* magnesium zinc sulfide (MgZnS2) (R3m, rhombohedral), (0001) biaxial strain, ε = -1.5%: PBEsol energy relative to the unstrained structure 4.180 meV atom⁻¹, half-trace of the in-plane stress tensor (compression negative) -1.942 GPa
* Ta-V-Mo-Ru compound TaVMoRu (P4mm, tetragonal), (100) biaxial strain, ε = +1.5%: PET-MAD-S 1.6 (machine-learned potential) energy relative to the unstrained structure 8.897 meV atom⁻¹, half-trace of the in-plane stress tensor (compression negative) 6.141 GPa
* Sr6S5Se (C2/m, monoclinic), (001) biaxial strain, ε = +2.25%: r2SCAN energy relative to the unstrained structure 8.049 meV atom⁻¹, half-trace of the in-plane stress tensor (compression negative) 1.986 GPa
* zinc-blende boron nitride, +2.4% axial strain in the [001] direction: r2SCAN energy relative to the unstrained structure 8.011 meV atom⁻¹, uniaxial stress (tension positive) 18.28 GPa
* rutile germanium dioxide, biaxially strained by -2.25% in the (110) plane, cell otherwise fixed: PBEsol energy relative to the unstrained structure 21.49 meV atom⁻¹, half-trace of the in-plane stress tensor (compression negative) -17.20 GPa
* NbPtAl2 (P4/mmm), +1.5% uniaxial strain along [001]: optB88-vdW (remark: doubtful) energy relative to the unstrained structure 0.635 meV atom⁻¹
* monoclinic hafnium oxide, (010) biaxial strain, ε = +2%: r2SCAN energy relative to the unstrained structure 8.058 meV atom⁻¹, half-trace of the in-plane stress tensor (compression negative) 6.169 GPa
* Rb2Ag2SeTe (P-6m2, hexagonal), (10-10) biaxial strain, ε = -1%: r2SCAN energy relative to the unstrained structure 1.005 meV atom⁻¹, half-trace of the in-plane stress tensor (compression negative) -0.509 GPa
* Zn5S3SeTe (R3m), -1.5% biaxial strain in the (10-10) plane: LDA energy relative to the unstrained structure 3.978 meV atom⁻¹, half-trace of the in-plane stress tensor (compression negative) -2.052 GPa
* sodium lithium actinium phosphide (NaLi2AcP2) (P-3m1, trigonal), biaxially strained by -4.5% in the (0001) plane, cell otherwise fixed: MACE-MPA-0 (machine-learned potential) energy relative to the unstrained structure 37.53 meV atom⁻¹, half-trace of the in-plane stress tensor (compression negative) -7.111 GPa
* gallium aluminum nitride (GaAlN2) (P4/mmm, tetragonal), biaxially strained by +2% in the (100) plane, cell otherwise fixed: PBEsol+D3(BJ) energy relative to the unstrained structure 13.71 meV atom⁻¹, half-trace of the in-plane stress tensor (compression negative) 12.28 GPa
* ScRhTe (F-43m), +0.75% biaxial strain in the (001) plane: PET-MAD-S 1.6+D3(BJ) (machine-learned potential) energy relative to the unstrained structure 1.297 meV atom⁻¹, half-trace of the in-plane stress tensor (compression negative) 1.347 GPa
* YGaCO (R-3m, rhombohedral), -4.5% axial strain in the [1-100] direction: CHGNet 0.3.0 (machine-learned potential) energy relative to the unstrained structure 12.63 meV atom⁻¹, uniaxial stress (tension positive) -6.259 GPa
* hafnium(IV) nitride (C2/m, monoclinic), biaxially strained by -2.25% in the (001) plane, cell otherwise fixed: PBEsol energy relative to the unstrained structure 20.98 meV atom⁻¹, half-trace of the in-plane stress tensor (compression negative) -12.13 GPa
* lithium tantalum oxide (Li7TaO6) (R3, rhombohedral), (0001) biaxial strain, ε = +1.2%: r2SCAN+rVV10+SOC energy relative to the unstrained structure 1.527 meV atom⁻¹, half-trace of the in-plane stress tensor (compression negative) 2.205 GPa
* GeAs2Te4 (R-3m, rhombohedral), -2.4% axial strain in the [1-100] direction: LDA energy relative to the unstrained structure 3.865 meV atom⁻¹, uniaxial stress (tension positive) -1.929 GPa
* Cu2ZnGeS3Te (Cm, monoclinic), under +3% shear between [001] and [010]: LDA energy relative to the unstrained structure 2.120 meV atom⁻¹, shear stress τ 1.156 GPa
* chalcopyrite ZnGeAs2 (I-42d), -3% uniaxial strain along [100]: SevenNet-0 (machine-learned potential) energy relative to the unstrained structure 2.172 meV atom⁻¹, uniaxial stress (tension positive) -0.961 GPa
* GeSi3 (Pmmn, orthorhombic), (001) biaxial strain, ε = -1.5%: r2SCAN energy relative to the unstrained structure 5.314 meV atom⁻¹, half-trace of the in-plane stress tensor (compression negative) -2.750 GPa
* hexagonal barium bromide, +3% uniaxial deformation along [1-100], cell otherwise fixed: PBEsol energy relative to the unstrained structure 4.236 meV atom⁻¹, uniaxial stress (tension positive) 1.335 GPa
* Ca2NI (P63/mmc, hexagonal), (10-10) biaxial strain, ε = +3%: r2SCAN energy relative to the unstrained structure 13.76 meV atom⁻¹, half-trace of the in-plane stress tensor (compression negative) 3.056 GPa
* w-indium nitride, under +1.8% shear between [1-100] and [11-20]: GFN1-xTB (tight binding) energy relative to the unstrained structure 0.542 meV atom⁻¹, shear stress τ 0.558 GPa
* Ag-Cu compound AgCu5 (P4/mmm, tetragonal), -1.5% axial strain in the [110] direction: r2SCAN+SOC (remark: doubtful: the k-mesh, or the interpolation on it, may be too coarse) energy relative to the unstrained structure 0.773 meV atom⁻¹, uniaxial stress (tension positive) -0.556 GPa
* Si7C (Pmm2, orthorhombic), -1.6% axial strain in the [100] direction: PBEsol energy relative to the unstrained structure 2.149 meV atom⁻¹, uniaxial stress (tension positive) -2.284 GPa